Simulation summary

r2SCAN-D4/SMD//B3LYP-D4 run on the aqueous cleavage of the Ti-N bond of Ti(OOH)(OH)2-NHTi(OH)3 (a cluster model of titanium nitride in peroxide) by H2O2 (keeping its O-O bond), 3 further explicit waters, etchant at 1 mol/L, a path on which the metal first binds the new group (remark: this method missed its lab check; the vibrations don't confirm a saddle; the metal has fewer neighbors than in many solids, so may react far more easily than its film; the metal may hold too few waters; ωB97M-V's barriers on metals are below measured ones; forms with a further bridge, which can be much lower, were left out) finished: largest free energy barrier at 25 °C measured from the reactants or any preceding minimum = 39.8 kJ mol⁻¹, common logarithm of the transition-state theory (TST) rate per bond per second in 1 molar etchant at 25 °C = 5.8
ωB97M-V/C-PCM//B3LYP-D4 run on cleavage of the Si–O bond in Si(OH)2F-OH by aqueous H2PO4⁻, associative attack at 1 molar etchant, with 3 more water molecules included explicitly (remark: this method missed its lab check) finished: largest free energy barrier at 25 °C measured from the reactants or any preceding minimum = 34.1 kJ mol⁻¹, common logarithm of the transition-state theory (TST) rate per bond per second in 1 molar etchant at 25 °C = 6.8
r2SCAN-D4/SMD//B3LYP-D4 run on the aqueous cleavage of the Si-Si bond of Si(SiH3)(OH)2-SiH3 (a cluster model of silicon) by HF, 6 further explicit waters, etchant at 1 mol/L, associative path (remark: this method missed its lab check; rough, as its top isn't a saddle) finished: largest free energy barrier at 25 °C measured from the reactants or any preceding minimum = 62.9 kJ mol⁻¹, common logarithm of the transition-state theory (TST) rate per bond per second in 1 molar etchant at 25 °C = 1.8
r2SCAN-D4/SMD//B3LYP-D4 run on aqueous reaction in which HF breaks the Ge-Ge bond of the Ge model cluster GeH2(GeH3)-GeH3, 6 additional explicit water molecules, 1 M etchant, direct pathway without adduct formation (remark: this method missed its lab check; ωB97M-V's barriers for Ge and SiGe are far above those from measured etch rates) finished: largest free energy barrier at 25 °C measured from the reactants or any preceding minimum = 152.4 kJ mol⁻¹, common logarithm of the transition-state theory (TST) rate per bond per second in 1 molar etchant at 25 °C = -13.9
ωB97M-V/C-PCM//B3LYP-D4 run on the aqueous cleavage of the Si-O bond of Si(CH3)2(OH)-OSiH3 (a cluster model of a low-k organosilicate) by H2PO4⁻, 3 further explicit waters, etchant at 1 mol/L, associative path (remark: this method missed its lab check) finished: largest free energy barrier at 25 °C measured from the reactants or any preceding minimum = 107.1 kJ mol⁻¹, common logarithm of the transition-state theory (TST) rate per bond per second in 1 molar etchant at 25 °C = -6.0
r2SCAN-D4/SMD//B3LYP-D4 run on Si-H bond oxidation of an edge SiH-H on an H-terminated ten-silicon cage cluster representing Si(100), by aqueous H2O2 with HCl, 3 more explicit waters, c(etchant) = 1 mol/L, etchant preassembled, oxidation in one step (remark: this method missed its lab check) finished: largest free energy barrier at 25 °C measured from the reactants or any preceding minimum = 83.1 kJ mol⁻¹, log10 of the Eyring rate constant per bond (s⁻¹) at 25 °C and 1 M preassociated etchant = -1.8
LC-ωPBE-D3(BJ)/SMD//B3LYP-D4 run on breaking of the Si-N bond of the SiN_x model cluster Si(NHSiH3)(OH)2-NHSiH3 by the H3PO4/H3O⁺ pair in water, 1 M pre-complexed etchant, +3 explicit H2O, associative route (remark: this method missed its lab check; ωB97M-V's Si-N barriers are far below those from measured etch rates) finished: overall free-energy barrier ΔG‡ (25 °C, largest climb from the reactants or any earlier minimum, even an off-pathway one) = 30.8 kJ mol⁻¹, log10 of the Eyring rate constant per bond (s⁻¹) at 25 °C and 1 M preassociated etchant = 7.4
ωB97M-V/C-PCM//B3LYP-D4 run on Si–Si bond oxidation in SiH(OH)2-SiH3 (Si cluster model) by aqueous ClO⁻, alternative to the lowest reaction path found, via single-step oxidation, 3 extra explicit waters, c(etchant) = 1 mol/L (remark: this method missed its lab check; rough, as a constrained structure stands in for a saddle; only the oxidant's O transfer was searched, and its Cl transfer may be much faster) finished: largest free energy barrier at 25 °C measured from the reactants or any preceding minimum = 40.8 kJ mol⁻¹
ωB97M-V/C-PCM//B3LYP-D4 run on Ti–O bond cleavage in Ti(OH)3-OTi(OH)3 (TiO2 cluster model) by HO2⁻ in aqueous solution with the anion's O–O bond left intact, 1 M etchant, 3 more waters treated explicitly, bond from the metal to the incoming group forms first (remark: this method missed its lab check; the metal has fewer neighbors than in many solids, so may react far more easily than its film; the metal may hold too few waters; ωB97M-V's barriers on metals are below measured ones; forms with a further bridge, which can be much lower, were left out) finished: largest free energy barrier at 25 °C measured from the reactants or any preceding minimum = 36.3 kJ mol⁻¹, common logarithm of the transition-state theory (TST) rate per bond per second in 1 molar etchant at 25 °C = 6.4
ωB97M-V/SMD//B3LYP-D4 run on the aqueous oxidation of the Ge-H bond of GeH3-H by H2O2 with HCl, 3 further explicit waters, etchant at 1 mol/L, its parts already together, one-step oxidation (remark: this method missed its lab check; B3LYP-D4 and ωB97M-V disagree, so the saddle may be misplaced; probably too high, as this functional overestimates saddles with a long O-O bond; ωB97M-V's barriers for Ge and SiGe are far above those from measured etch rates) finished: largest free energy barrier at 25 °C measured from the reactants or any preceding minimum = 133.0 kJ mol⁻¹, log10 of the Eyring rate constant per bond (s⁻¹) at 25 °C and 1 M preassociated etchant = -10.5
r2SCAN-D4/SMD//B3LYP-D4 run on aqueous oxidation of the Si-Ge bond of Si(OH)2-Ge on an edge of a ten-atom cage cut from silicon and capped with H, as on a (100) face, with Si elsewhere (a cluster model of SiGe) by peracetic acid, 1 M etchant, +3 explicit H2O, multi-step oxidation (remark: this method missed its lab check; ωB97M-V's barriers for Ge and SiGe are far above those from measured etch rates) finished: largest free energy barrier at 25 °C measured from the reactants or any preceding minimum = 53.8 kJ mol⁻¹, common logarithm of the transition-state theory (TST) rate per bond per second in 1 molar etchant at 25 °C = 3.4
PBE0-D3(BJ)/SMD//B3LYP-D4 run on Al-N hydrolysis step in acidic wet etching of AlN (modeled by the Al(NH2)2(NH3)-NHAl(NH2)2(NH3) cluster) with aqueous H3O⁺, reactants plus 3 explicit H2O, etchant conc. 1 M, hydrolysis route (remark: this method missed its lab check; the metal has fewer neighbors than in many solids, so may react far more easily than its film; the metal may hold too few waters; ωB97M-V's barriers on metals are below measured ones; forms with a further bridge, which can be much lower, were left out) finished: largest free energy barrier at 25 °C measured from the reactants or any preceding minimum = 52.5 kJ mol⁻¹, common logarithm of the transition-state theory (TST) rate per bond per second in 1 molar etchant at 25 °C = 3.6
DLPNO-CCSD(T)/CBS//B3LYP-D4 plus ωB97M-V/SMD solvation run on the aqueous cleavage of the Si-O bond of SiF3-OSiH3 (a cluster model of SiO2) by HF, 1 further explicit water, etchant at 1 mol/L, associative path (remark: this method missed its lab check) finished: largest free energy barrier at 25 °C measured from the reactants or any preceding minimum = 68.1 kJ mol⁻¹, common logarithm of the transition-state theory (TST) rate per bond per second in 1 molar etchant at 25 °C = 0.9
ωB97M-V/SMD//B3LYP-D4 run on Ge–O bond cleavage in GeF3-OGe(OH)3 (a cluster model of GeO2) by HF2⁻ in aqueous solution, associative attack at 1 molar etchant, with 3 more water molecules included explicitly (remark: this method missed its lab check) finished: overall free-energy barrier ΔG‡ (25 °C, largest climb from the reactants or any earlier minimum, even an off-pathway one) = 55.3 kJ mol⁻¹, common logarithm of the transition-state theory (TST) rate per bond per second in 1 molar etchant at 25 °C = 3.1
ωB97M-V/SMD//B3LYP-D4 run on aqueous oxidation of the Si-C bond in SiF3-CH2SiH3, a cluster model of SiC or SiCO, by H2O2, 1 M etchant, +3 explicit H2O, multi-step oxidation (remark: this method missed its lab check; probably too high, as this functional overestimates saddles with a long O-O bond) finished: largest free energy barrier at 25 °C measured from the reactants or any preceding minimum = 132.3 kJ mol⁻¹, common logarithm of the transition-state theory (TST) rate per bond per second in 1 molar etchant at 25 °C = -10.4, log10 of the bimolecular Eyring rate constant per bond (L mol⁻¹ s⁻¹, 25 °C, dilute limit) = -10.4
ωB97M-V/C-PCM//B3LYP-D4 run on Si-H oxidation of SiH3-H by ClO⁻(aq), alternative to the lowest reaction path found, via single-step oxidation, 3 extra explicit waters, c(etchant) = 1 mol/L (remark: this method missed its lab check; only the oxidant's O transfer was searched, and its Cl transfer may be much faster) finished: largest free energy barrier at 25 °C measured from the reactants or any preceding minimum = 91.6 kJ mol⁻¹
PBE0-D3(BJ)/SMD//B3LYP-D4 run on H3PO4-induced splitting of YCl2(H2O)-OY(OH)2(H2O) (Y2O3 model cluster) at its Y–O bond under aqueous conditions, with 3 more explicit water molecules and 1 mol dm⁻³ etchant, entering group attaches to the metal first, not the most favourable route found (remark: this method missed its lab check; the metal has fewer neighbors than in many solids, so may react far more easily than its film; the metal may hold too few waters; ωB97M-V's barriers on metals are below measured ones; forms with a further bridge, which can be much lower, were left out) finished: largest free energy barrier at 25 °C measured from the reactants or any preceding minimum = 40.1 kJ mol⁻¹
DLPNO-CCSD(T)/CBS//B3LYP-D4 plus ωB97M-V/SMD solvation run on aqueous oxidation of the Si-H bond of SiH(CH3)2-H (a cluster model of hydrogen-rich SiC or SiCO) by HO2⁻, +3 explicit H2O, 1 M etchant, 1-step oxidation (remark: this method missed its lab check) finished: largest free energy barrier at 25 °C measured from the reactants or any preceding minimum = 76.4 kJ mol⁻¹, common logarithm of the transition-state theory (TST) rate per bond per second in 1 molar etchant at 25 °C = -0.6
ωB97M-V/C-PCM//B3LYP-D4 run on aqueous cleavage of the Si-Si bond of Si(OH)3-SiH2PH2 (a cluster model of phosphorus-doped silicon) by HF, associative attack at 1 molar etchant, with 3 more water molecules included explicitly (remark: this method missed its lab check) finished: largest free energy barrier at 25 °C measured from the reactants or any preceding minimum = 79.5 kJ mol⁻¹, common logarithm of the transition-state theory (TST) rate per bond per second in 1 molar etchant at 25 °C = -1.1
ωB97M-V/C-PCM//B3LYP-D4 run on H2O2-induced oxidation in water of the Ga–As linkage in a Ga(OH)2(H2O)–AsH2 cluster representing GaAs, 1 further explicit water, etchant at 1 mol/L, a second alternative to the lowest path found, multistep oxidation (remark: this method missed its lab check; probably too high, as this functional overestimates saddles with a long O-O bond; the metal has fewer neighbors than in many solids, so may react far more easily than its film; the metal may hold too few waters; ωB97M-V's barriers on metals are below measured ones) finished: largest free energy barrier at 25 °C measured from the reactants or any preceding minimum = 122.6 kJ mol⁻¹
ωB97M-V/SMD//B3LYP-D4 run on reaction Si(OH)3-H + OH⁻ in water with N(CH3)4⁺, breaking the Si-H bond, 1 M pre-complexed etchant, +3 explicit H2O, associative route (remark: this method missed its lab check; B3LYP-D4 and ωB97M-V disagree, so the saddle may be misplaced) finished: largest free energy barrier at 25 °C measured from the reactants or any preceding minimum = 51.3 kJ mol⁻¹, log10 of the Eyring rate constant per bond (s⁻¹) at 25 °C and 1 M preassociated etchant = 3.8
r2SCAN-D4/SMD//B3LYP-D4 run on aqueous cleavage of the B-O bond of [BF3-OSiH3]⁻ (a cluster model of borosilicate glass) by water (helped by H3PO4), 3 additional explicit water molecules, 1 M etchant, direct pathway without adduct formation (remark: this method missed its lab check) finished: largest free energy barrier at 25 °C measured from the reactants or any preceding minimum = 118.4 kJ mol⁻¹, common logarithm of the transition-state theory (TST) rate per bond per second in 1 molar etchant at 25 °C = -7.9
r2SCAN-D4/SMD//B3LYP-D4 run on the aqueous cleavage of the Ge-F bond of [GeF4-F]⁻ by water (helped by HF), 3 further explicit waters, etchant at 1 mol/L, associative path (remark: this method missed its lab check) finished: overall free-energy barrier ΔG‡ (25 °C, largest climb from the reactants or any earlier minimum, even an off-pathway one) = 70.1 kJ mol⁻¹, common logarithm of the transition-state theory (TST) rate per bond per second in 1 molar etchant at 25 °C = 0.5
ωB97M-V/SMD//B3LYP-D4 run on the aqueous cleavage of the Si-O bond of Si(OH)3-OB(OH)3⁻ (a cluster model of borosilicate glass) by H3PO4 with H3O⁺, 3 further explicit waters, etchant at 1 mol/L, its parts already together, associative path (remark: this method missed its lab check) finished: largest free energy barrier at 25 °C measured from the reactants or any preceding minimum = 56.3 kJ mol⁻¹, log10 of the Eyring rate constant per bond (s⁻¹) at 25 °C and 1 M preassociated etchant = 2.9